First-principles data

| Compound | Symmetry | System | Theory | Remark | Result |
|---|---|---|---|---|---|
| Ta4V3CrFe4 | #10 | - | r2SCAN meta-GGA | - | compression modulus 251 GPa |
| Hf6TiMnPd4 | #107 | - | DFT (PBEsol) | not the ground state | calculated E_gap 0.00 eV |
| ZnCN2 | #194 | - | WC | - | calculated lowest direct bandgap 1.791 eV |
| LaAu2 | #65 | - | rev-vdW-DF2 | - | calculated E_gap 0.00 eV |
| SbAsTe3 | #6 | Pm ordering, 50% unlike pairs | r2SCAN meta-GGA | - | energy relative to the P21/m ordering -2.724 meV atom⁻¹ |
| WV2C | #63 | - | r2SCAN meta-GGA | doubtful: two programs disagree under PBEsol | reflectance R at λ = 589 nm 57.46 %; optical constant n at 589 nm 3.742; k (589 nm) 3.564; k (193 nm) 2.616 |
| ordered AlP0.625As0.375 | #38 | in the Al8P5Sb3 lattice | DD-r2SCANH | - | calculated E_gap 2.48 eV |
| Hf6PtSn | #143 | - | SOGGA11 | doubtful: it includes the strain energy of another functional's geometry | energy relative to the P-3 ordering 0.582 meV atom⁻¹ |
| AgCu2GaS4 | Pmn21 | -3% uniaxial strain along [001] | DFT (PBEsol) | - | reflectance R at λ = 589 nm 4.776 %; optical constant n at 589 nm 1.440; k (589 nm) 0.308; optical constant n at 193 nm 2.235; k (193 nm) 1.555 |
| Cs3RbK2P2 | #156 | - | HSE06 hybrid DFT | - | volume 41.5 Å3/atom |
| Bi2TeI | #166 | -2.4% (0001) biaxial strain | rev-vdW-DF2 | - | elastic strain energy 6.253 meV atom⁻¹; average of the two in-plane principal stresses (tension taken as positive) -1.144 GPa |
| Ti4ZnRh | #129 | - | DFT (PBEsol) | - | volume 15.3 Å3/atom |
| Mg5Mn2Se3Te4 | #160 | - | HSE06 hybrid DFT | - | maximum local spin moment 4.514 μ_B |
| ordered Mg0.8Zn0.2S | #160 | - | GW (G₀W₀@r2SCAN) | - | calculated lowest direct bandgap 4.467 eV |
| CsGaCl3 | #221 | Pm-3m starting model | DFT (PBEsol) | - | formation energy per atom -1.47 eV atom⁻¹ |
| Rh3IrAl4 | #123 | +1% (110) biaxial strain | HSE06 hybrid DFT | - | density of states within about 0.2 eV of the Fermi energy 0.164 states/eV per atom; elastic strain energy 3.459 meV atom⁻¹; average of the two in-plane principal stresses (tension taken as positive) 4.095 GPa |
| Ga4NP2As | Cm | +3% uniaxial strain along [001] | SOGGA | - | volume 18.2 Å3/atom |
| NbAu | #123 | +1% (001) biaxial strain | PBEsol+DMFT | - | largest lasting magnetic moment of any d shell in the paramagnetic regime 0.143 μ_B; largest instantaneous d-shell moment m_inst 1.764 μ_B; quasiparticle mass enhancement 1/Z 1.132 |
| CsTaCl6 | #216 | - | MS-B86bl | doubtful | CBM effective mass 3.68 m0 |
| Co2Pt | #63 | parallel (FM) spin order | DFT-LDA | - | maximum local spin moment 1.705 μ_B |
| pyrochlore-type In2Si2O7 | - | strained +1.8% in shear between [001] and [110] | DD-r2SCANH | - | calculated lowest direct bandgap 5.372 eV |
| BaPtGe | #198 | - | DFT (PBEsol) | - | formation energy per atom -0.92 eV atom⁻¹ |
| MoPt3Cu2 | #123 | -0.5% (001) biaxial strain | PET-OMAD-S (machine-learned potential) | - | volume 13.7 Å3/atom |
| LaFeO3 | #167 | 90° spiral spin structure | DFT (PBEsol) | doubtful | energy relative to the FM-initialized state 122.0 meV per Fe atom |